Computed values

Compound; Symmetry; measured; Method; Result
Zr-Au-In compound ZrAuIn; F-43m; -; r2SCAN; formation energy from the elements -0.62 eV atom⁻¹
actinium beryllium oxide Ac4Be3O9; I213; -; r2SCAN; "density 7.82 g/cm3; energy relative to competing phases 134 meV/atom; cohesive energy Ec 6.42 eV atom⁻¹"
Hf2SnSi; Pmma; -; r2SCAN; "rigidity modulus 48 GPa; E-modulus 127 GPa"
Ta4Ir5Al; P2/m; -; r2SCAN; "density 18.39 g/cm3; cohesive energy Ec 7.80 eV atom⁻¹; Fermi-level density of states 0.489 per eV per atom"
Ti3VO6; R-3; -; r2SCAN; "rigidity modulus 86 GPa; E-modulus 228 GPa"
sodium orthotantalate (Na3TaO4); P4122; -; r2SCAN; "density 5.42 g/cm3; cohesive energy Ec 5.33 eV atom⁻¹"
lutetium hafnium tantalum oxide LuHfTaO6; P212121; -; HSE06; total magnetic moment per atom 0.00 Bohr magnetons per atom
LiSrYMg3N4; Pc; -; r2SCAN+U ΔSCF, scaled to measurement; estimated lowest 4f→5d absorption energy of Ce³⁺ 1.71 eV
sodium tin arsenide NaSn2As2; R-3m; -; r2SCAN; formation energy from the elements -0.32 eV atom⁻¹
Ca3Mg45N32; R3; -; r2SCANh; calculated band gap 2.62 eV
Hf3N4; C2/m; Hf3N4 (cubic (c-Hf3N4), I-43d): density = 13.06 g/cm³; r2SCAN+rVV10; "density 10.77 g/cm3; energy relative to competing phases 12 meV/atom; cohesive energy Ec 7.54 eV atom⁻¹"
Ti3PbC2; P63/mmc; -; r2SCAN; "density 7.58 g/cm3; energy relative to competing phases -17 meV/atom; cohesive energy Ec 6.16 eV atom⁻¹; Fermi-level density of states 0.34 per eV per atom"